LaCoH6 (R-3m, No. 166), (0001) in-plane biaxial strain of -1% by PBE0 => calculated smallest direct gap 4.136 eV
NiCrF6 (R-3, No. 148), in the unit cell of NiMoF6 by r2SCAN+rVV10 => calculated smallest direct gap 0.545 eV
InSnS3 (P-31m), on the lattice of InGeS3 by HSE06+D3(BJ) => calculated smallest direct gap 1.996 eV
InGa5P3As3 (P3m1, No. 156) by PBEsol => calculated smallest direct gap 0.230 eV
ScInN2 (R3m), +0.75% uniaxial strain along [0001] by evGW@r2SCAN => calculated smallest direct gap 2.364 eV
Mg2CdZn2Se5 (R3m, No. 160), in the unit cell of Mg2CdZn2S5 by DD-RSH-CAM+SOC => calculated smallest direct gap 3.189 eV
CuInTe2 (I-42d), -0.5% biaxial strain in the (110) plane by PBEsol (remark: doubtful: the gap is so narrow that the bands may be crossed or inverted) => calculated smallest direct gap 0.043 eV [observed: unstrained CuInTe2 (chalcopyrite, I-42d): band gap 0.98 eV]
PbZn3SSe3 (Cm, No. 8), in the unit cell of HgZn3SSe3 by r2SCAN50+SOC => calculated smallest direct gap 4.194 eV